DFT-r2SCAN gives Mn incorporated on the Al sublattice in cubic Mo3Al in Pm-3n (chemical potentials bounded by the elemental phases or spontaneous vacancy formation, competing compounds not considered) (remark: not checked against measurements) a solution energy (Mo-rich, Mn from bulk Mn) of 0.24 eV and a solution energy (Al-rich, Mn from bulk Mn) of 1.27 eV.
PBEsol on r2SCAN geometries predicts that Li incorporated on the Si sublattice in cubic Ni3Si in Pm-3m (remark: not checked against measurements) has a solution energy (against bulk Li and bulk Si) of 2.32 eV.
PBEsol on r2SCAN geometries predicts that Ge incorporated on the C sublattice in cubic NbC in Fm-3m (remark: not checked against measurements; the ideal crystal is unstable in this method) has a solution energy (against bulk Ge and diamond) of 3.47 eV.
PBEsol on r2SCAN geometries gives Be incorporated on the Mo sublattice in tetragonal MoSi2 in I4/mmm (chemical potentials bounded by the elemental phases or spontaneous vacancy formation, competing compounds not considered) (remark: not checked against measurements; may not be converged with the cell's size) a solution energy (Mo-rich, Be from bulk Be) of 3.87 eV and a solution energy (Si-rich, Be from bulk Be) of 2.06 eV.
optB86b-vdW on r2SCAN geometries predicts that Sn incorporated on the Mo sublattice in orthorhombic MoN in Pnma (chemical potentials bounded by the elemental phases or spontaneous vacancy formation, competing compounds not considered) (remark: not checked against measurements; the perfect host can distort, which makes this less sure) has a solution energy (Mo-rich, Sn from bulk Sn) of 4.23 eV and a solution energy (N-rich, Sn from bulk Sn) of 3.16 eV.
r2SCAN+rVV10 on rescaled r2SCAN geometries gives interstitial C in hexagonal Hf in P63/mmc (lowest-energy site, C coordinated by 6 Hf, C from CH4 with H2 released) (remark: the same calculation in r2SCAN missed its lab check on heats of solution) a solution energy (without zero-point energy) of -0.93 eV and a solution energy (with zero-point energy from r2SCAN) of -1.48 eV.
RPBE on rescaled r2SCAN geometries predicts that C bound to the Ni vacancy in orthorhombic NiSi in Pnma (C coordination: 4 Si + 1 Ni, vacancy E_f included, C ref.: CH4 with H2 evolved, Ni ref.: pure element) (remark: not checked against measurements) has a solution energy (without zero-point energy) of 4.68 eV and a solution energy (with zero-point energy from r2SCAN) of 4.15 eV.
PBEsol on r2SCAN geometries predicts that platinum interstitial in amorphous Ru50Ta50 (initially placed in the largest voids and relaxed, averaged over sites) (remark: not checked against measurements; a learned potential made the glass) has a solution energy (against bulk Pt) of -0.49 eV and a solution energy at the easiest hop's saddle (against bulk Pt) of 0.97 eV.
r2SCAN on r2SCAN+rVV10 geometries gives one Kr atom in amorphous-phase LaAlO3 (deepest energy well in a single cell, centered 2.52 Å from the closest atom of the undisturbed matrix, with a closest contact of 2.76 Å between Kr and O) (remark: not checked against measurements; a learned potential made the glass) a solution energy (from the free gas, negative if bound) of 1.62 eV.
optB86b-vdW on r2SCAN geometries gives Y on W's site in W2N in I41/amd (remark: not checked against measurements; the host's order may not be its lowest) a solution energy (against bulk Y and bulk W) of -1.40 eV.
DFT-r2SCAN predicts that an extra Hf atom in amorphous Ti35Al15N50 (relaxed from the largest voids, mean over sites) (remark: not checked against measurements; a learned potential made the glass; an estimate, as the glass settled further at some sites) has a solution energy (against bulk Hf) of -1.08 eV.
DFT-r2SCAN gives an interstitial Hf solute atom in hydrogen-containing amorphous silicon nitride (SiN:H, 20% H) (total charge +4, EF halfway between the band edges, sample mean over cells with the metal at each cell's lowest-energy site) (remark: not checked against measurements; the glass is a bond-switching model) a solution energy (against bulk Hf) of 4.33 eV and a solution energy (against a free Hf atom) of -2.04 eV.
RPBE on r2SCAN geometries predicts that Sb incorporated on the C sublattice in hexagonal Ti3SiC2 in P63/mmc (remark: not checked against measurements) has a solution energy (against bulk Sb and diamond) of 6.57 eV.
PBEsol on r2SCAN geometries predicts that interstitial Si in TaB2 in P6/mmm (remark: not checked against measurements; it pushes an atom of B off its site) has a solution energy (against bulk Si) of 7.95 eV.
r2SCAN+rVV10 on rescaled r2SCAN geometries predicts that Cl bound to the N vacancy in trigonal Nb2N in P-31m (minimum-energy N site, Cl bound to 6 Nb, vacancy formation energy included, Cl precursor HCl liberating H2, N referenced to the pure element) (remark: not checked against measurements) has a solution energy (without zero-point energy) of 6.02 eV and a solution energy (with zero-point energy from r2SCAN) of 6.04 eV.
PBEsol on r2SCAN geometries gives germanium interstitial in amorphous TiN (initially placed in the largest voids and relaxed, averaged over sites) (remark: not checked against measurements; a learned potential made the glass; the glass settled further at some sites) a solution energy (against bulk Ge) of 0.83 eV.
DFT-r2SCAN predicts that an extra Rh atom in densified amorphous SiO2 (charge +3, Fermi level at mid-gap, mean over cells' lowest sites) (remark: not checked against measurements; the glass is a bond-switching model) has a solution energy (against bulk Rh) of 9.41 eV and a solution energy (against a free Rh atom) of 4.01 eV.
r2SCAN+rVV10 predicts that one HF molecule in amorphous-phase As2Se3 (deepest energy well in a single cell, centered 2.96 Å from the closest atom of the undisturbed matrix, with a closest contact of 2.20 Å between H and Se) (remark: not checked against measurements; a learned potential made the glass) has a solution energy (from the free gas, negative if bound) of -0.56 eV and a zero-point correction to the solution energy of 0.05 eV.
optB86b-vdW on r2SCAN geometries gives Cr on Mo's site in Mo3Si in Pm-3n (rich limits set by the pure elements or spontaneous vacancies, ignoring other compounds) (remark: not checked against measurements) a solution energy (Mo-rich, Cr from bulk Cr) of 0.23 eV and a solution energy (Si-rich, Cr from bulk Cr) of -0.18 eV.
RPBE on r2SCAN geometries predicts that Ir incorporated on the Si sublattice in orthorhombic Ni2Si in Pnma (chemical potentials bounded by the elemental phases or spontaneous vacancy formation, competing compounds not considered) (remark: not checked against measurements) has a solution energy (Ni-rich, Ir from bulk Ir) of 0.86 eV and a solution energy (Si-rich, Ir from bulk Ir) of 2.40 eV.
optB86b-vdW on r2SCAN geometries gives Cr incorporated on the Ti sublattice in cubic TiN in Fm-3m (chemical potentials bounded by the elemental phases or spontaneous vacancy formation, competing compounds not considered) (remark: not checked against measurements) a solution energy (Ti-rich, Cr from bulk Cr) of 1.87 eV and a solution energy (N-rich, Cr from bulk Cr) of -0.64 eV.
DFT-r2SCAN gives strontium interstitial in amorphous HfO2 (total charge +2, EF halfway between the band edges, sample mean over cells with the metal at each cell's lowest-energy site) (remark: not checked against measurements; a learned potential made the glass; the glass settled further in some cells) a solution energy (against bulk Sr) of -3.47 eV and a solution energy (against a free Sr atom) of -5.30 eV.
DFT-r2SCAN predicts that substitutional Zr in cubic W in Pm-3n (most favorable crystallographically distinct site) (remark: not checked against measurements) has a solution energy (against bulk Zr) of 0.41 eV.
optB86b-vdW on r2SCAN geometries gives interstitial Pt in WC in P-6m2 (remark: not checked against measurements; it pushes an atom of C off its site) a solution energy (against bulk Pt) of 11.67 eV.